Computed values

amorphous HfO2 with 6.7×10¹⁴ OH/cm², reaction O-H* + HfCl4 → O-HfCl3* + HCl at a full inhibitor layer of phenylphosphonic acid (bound by PhPO3H2 + OH* → PC6H5O3* + H* + H2O; 3.3 per nm²), 1.19 nm² cell, gas at 10 Pa by transition-state theory on optB88-vdW//r2SCAN+rVV10 (remark: not checked against measurements; an unconfirmed saddle; one patch of a glass that a learned potential made; with estimated vibrations) -> log10 of the net turnover frequency in s⁻¹ at 150 °C, neglecting competing reactions -0.4, log10 of the net turnover frequency in s⁻¹ at 250 °C, neglecting competing reactions -0.6, log10 of the net turnover frequency in s⁻¹ at 350 °C, neglecting competing reactions -0.8
TiN(111) terminated by a full O overlayer where the next N plane would sit, with one H per three O, reaction Ru(acac)2(CO)2 → Ru(acac)2(CO)* + CO (Ru(acac)2(CO)2 = bis(acetylacetonato)dicarbonylruthenium), 1.62 nm² cell, gas at 10 Pa by transition-state theory on rev-vdW-DF2//r2SCAN+rVV10 (remark: this method missed its lab check on sticking probabilities; the saddle may be that of another motion; with estimated vibrations) -> log10 of the net turnover frequency in s⁻¹ at 150 °C, neglecting competing reactions -19.4, log10 of the net turnover frequency in s⁻¹ at 250 °C, neglecting competing reactions -17.0, log10 of the net turnover frequency in s⁻¹ at 350 °C, neglecting competing reactions -15.3, log10 of the net turnover frequency in s⁻¹ at 450 °C, neglecting competing reactions -14.0
clean W(110) surface, reaction HfCp2Cl2 → C10H9Cl2Hf* + H* (by C-H scission; HfCp2Cl2 = dichlorobis(cyclopentadienyl)hafnium) at a full inhibitor layer of butanethiol (bound by BuSH → C4H9S* + ½ H2; 6.1 per nm²), 1.48 nm² cell, gas at 10 Pa by transition-state theory on r2SCAN+rVV10 (remark: not checked against measurements; from a constrained structure, not a true saddle; the final products' energy is unknown; the inhibitors move aside, over an unknown barrier; with estimated vibrations) -> log10 of the net turnover frequency in s⁻¹ at 150 °C, neglecting competing reactions -77.3, log10 of the net turnover frequency in s⁻¹ at 250 °C, neglecting competing reactions -62.9, log10 of the net turnover frequency in s⁻¹ at 350 °C, neglecting competing reactions -53.1
O-Ru(cymene)(chd·H)*-decorated amorphous SiO2 (4.1 OH per nm²), made by O-H* + Ru(cymene)(chd) → O-Ru(cymene)(chd·H)*, reaction Ru(cymene)(chd·H)* + H2 → RuH(cymene)(chd·H)* + H* (with that H on an atom that held the fragment), 1.45 nm² cell, gas at 10 Pa by transition-state theory on r2SCAN+rVV10 (remark: not checked against measurements; a by-product's leaving isn't counted; a lower path may exist; a product has no bond to the surface, and might desorb; one patch of a glass that a learned potential made; other bonds change too; the precursor's own reaction is doubtful; the product can fall back, so it assumes a further step that takes 1 s; the slab has a lower form) -> log10 of the net turnover frequency in s⁻¹ at 150 °C, neglecting competing reactions -9.7, log10 of the net turnover frequency in s⁻¹ at 250 °C, neglecting competing reactions -7.3, log10 of the net turnover frequency in s⁻¹ at 350 °C, neglecting competing reactions -6.7, log10 of the net turnover frequency in s⁻¹ at 450 °C, neglecting competing reactions -7.2